First-principles data

compound, space group, experiment, functional, result
FeRh, R-3m, "FeRh (CsCl type, Pm-3m): ordered moment 3.2 μB (for Fe, ferromagnetic phase, neutron diffraction)", DFT (r2SCAN), maximum spin moment within an atomic sphere 3.14 μB
Sr2Pt4Sn3Sb, P-4m2, -, DFT (r2SCAN), Sr 4d contribution to N(E_F) in states per eV per Sr atom 0.39; Pt 5d contribution to N(E_F) in states per eV per Pt atom 0.29; Sn 5s contribution to N(E_F) in states per eV per Sn atom 0.068; Sn 5p contribution to N(E_F) in states per eV per Sn atom 0.51; Sb 5s contribution to N(E_F) in states per eV per Sb atom 0.062; Sb 5p contribution to N(E_F) in states per eV per Sb atom 0.28
Cr2RhIr, Pmm2, -, DFT (r2SCAN), main component V_zz of the EFG tensor at Rh -2.02 ×10²¹ V/m²; Rh quadrupolar asymmetry parameter η_Q 0.37
Mg2VIr3, Cmmm, -, DFT (r2SCAN), mean Bader basin volume V_Bader of Mg 4.7 Å³; mean Bader basin volume V_Bader of V 8.5 Å³; mean Bader basin volume V_Bader of Ir 22.6 Å³
KNbWO6, Ima2, -, DFT (r2SCAN), electron effective mass along [001] 3.2 m_e; electron effective mass along b 4.7 m_e; electron effective mass along [100] 9.2 m_e
LaSiP, Cmcm, -, DFT (r2SCAN), main component V_zz of the EFG tensor at La 5.02 ×10²¹ V/m²; La quadrupolar asymmetry parameter η_Q 0.20; magnitude of C_Q(La) 25.0 MHz; highest NQR transition frequency for La 5.34 MHz; main component V_zz of the EFG tensor at Si 1.32 ×10²¹ V/m²; Si quadrupolar asymmetry parameter η_Q 0.77
NiTcF6, R-3, -, r²SCAN+U, E above hull 0.0 meV atom⁻¹; ρ 4.44 g/cm3
C23H18Ag2N12, P1, -, r²SCAN+rVV10, formation energy from the elements 0.14 eV/atom